Calculated properties

DFT (r2SCAN) predicts that the (10-11) surface of palmierite-type Ba3Nb2O8 (space group R-3m) (ending in half a plane of Ba over Ba and O, from the bulk band edges) has an ionization potential of 5.05 eV.

DFT (r2SCAN) predicts that the (2 0 -1) surface of Sr2Ca(BO3)2 (space group #12) (terminated by O over B, from the bulk band edges) has an ionization potential of 5.82 eV.

DFT (r2SCAN) gives the (0001) surface of BaAl(BO3)F2 (space group #190) (terminated by F over Ba, from the bulk band edges) an ionization potential of 6.37 eV.

DFT (r2SCAN) predicts that the (1 0 0) surface of CdZnGe2As4 (space group #82) (terminated by 2 As over CdZnGe2, from the bulk band edges) has an ionization potential of 4.90 eV.

hybrid DFT (HSE06) gives the (1 1 0) surface of Mg2SnGeP4 (space group #82) (terminated by MgGeP2 over P, from the bulk band edges) an ionization potential of 5.91 eV.

hybrid DFT (HSE06) gives the (1 0 0) surface of MgAs2 (space group #98) (terminated by As over 2 Mg, from the bulk band edges) an ionization potential of 5.91 eV.

hybrid DFT (HSE06) predicts that the (1 1 0) surface of ZnTiN2 (space group #122) (terminated by ZnTiN2 over ZnTiN2, from the bulk band edges) has an ionization potential of 5.20 eV.

DFT (r2SCAN) gives the (0 0 1) surface of BaNi2S4 (space group #11) (terminated by BaS over BaS, from the bulk band edges) an ionization potential of 4.30 eV.

DFT (r2SCAN) predicts that the (10-11) surface of WO3 (space group R-3c) (ending in half a plane of O over O and W, from the bulk band edges) has an ionization potential of 9.22 eV.

hybrid DFT (HSE06) gives the (1 0 1) surface of Cu2InGaS4 (space group #82) (terminated by Cu over S and Cu, from the bulk band edges) an ionization potential of 5.94 eV.

hybrid DFT (HSE06) gives the (0 0 1) surface of Sr2Cu2ZnO2S2 (space group #139) (terminated by half a layer of S over 2 Cu, from the bulk band edges) an ionization potential of 7.00 eV.

hybrid DFT (HSE06) predicts that the (0 1 0) surface of Sr3P14 (space group #14) (terminated by half a layer of SrP2 over P, from the bulk band edges) has an ionization potential of 4.71 eV.